{"formula": "single Bi atom on free-standing ML 1T-TiS2 with a top-bottom S vacancy pair at the shortest possible separation", "case": "in its adsorbed configuration", "xc": "r2SCAN+rVV10", "remark": "this method missed its lab check", "perpendicular distance from the mid-plane of the sheet [Å]": 2.08}
{"formula": "lone K atom on a one-layer-thick, defect-free h-BN membrane without a substrate", "case": "at the highest point of the minimum-energy path through the sheet", "xc": "r2SCAN+rVV10", "perpendicular distance from the mid-plane of the sheet [Å]": 0.02, "q_Bader(K) [e]": 0.76, "Hirshfeld magnetic moment of K [μ_B]": 0.09, "total spin moment of the cell [μ_B]": 1, "closest K–B distance [Å]": 2.32, "closest K–N distance [Å]": 2.33}
{"formula": "single Fe atom on freestanding pristine monolayer 1T-SnS2", "case": "at the highest point of the minimum-energy path through the sheet", "xc": "r2SCAN+rVV10", "perpendicular distance from the mid-plane of the sheet [Å]": 0.34, "q_Bader(Fe) [e]": 0.53, "Hirshfeld magnetic moment of Fe [μ_B]": 2.50, "total spin moment of the cell [μ_B]": 2, "closest Fe–S distance [Å]": 2.04, "closest Fe–Sn distance [Å]": 2.43}
{"formula": "one Bi atom on a perfect, vacancy-free 1H-NbS2 ML sheet (freestanding)", "case": "at the highest point of the minimum-energy path through the sheet", "xc": "rev-vdW-DF2", "perpendicular distance from the mid-plane of the sheet [Å]": 0.86, "q_Bader(Bi) [e]": 0.75, "Hirshfeld magnetic moment of Bi [μ_B]": 0.00, "total spin moment of the cell [μ_B]": 0, "closest Bi–S distance [Å]": 2.42, "closest Bi–Nb distance [Å]": 2.77}
{"formula": "one N atom + pristine 1L-MoS2 (1H phase, no substrate)", "case": "at a site where it displaces an atom of the sheet", "xc": "r2SCAN+rVV10", "remark": "bonds of the sheet break open", "perpendicular distance to the sheet mid-plane [Å]": 1.16, "off-center distance from the middle of the defect, parallel to the surface [Å]": 1.79, "minimum N(guest)–S(sheet) distance [Å]": 1.64, "minimum N(guest)–Mo(sheet) distance [Å]": 2.14}
{"formula": "isolated W atom on suspended single-layer h-BN containing a V_B, strained 4% biaxially in tension", "case": "at the highest point of the minimum-energy path through the sheet", "xc": "r2SCAN+rVV10", "perpendicular distance from the mid-plane of the sheet [Å]": 0.08, "q_Bader(W) [e]": 1.49, "Hirshfeld magnetic moment of W [μ_B]": 0.67, "total spin moment of the cell [μ_B]": 1, "closest W–N distance [Å]": 1.83, "energy cost of deforming the sheet [eV]": 0.67}
{"formula": "one Ru atom on free-standing monolayer h-BN with a single B vacancy, at 4% biaxial tension", "case": "at the transition state for passing through", "xc": "r2SCAN+rVV10", "perpendicular distance from the mid-plane of the sheet [Å]": 0.00, "q_Bader(Ru) [e]": 1.01, "Hirshfeld magnetic moment of Ru [μ_B]": 0.76, "total spin moment of the cell [μ_B]": 1, "closest Ru–N distance [Å]": 1.80, "energy cost of deforming the sheet [eV]": 0.41}
{"formula": "one Zn atom on free-standing graphene with a divacancy whose 4 rim atoms are replaced by N", "case": "where it lands", "xc": "r2SCAN+rVV10", "remark": "this method missed its lab check", "perpendicular distance from the mid-plane of the sheet [Å]": 0.01}